The (001) surface of LiGaCl4 (space group P21/c) (ending in 2 Cl over Li, from the bulk band edges) was studied in HSE, where its electron affinity equals 2.79 eV.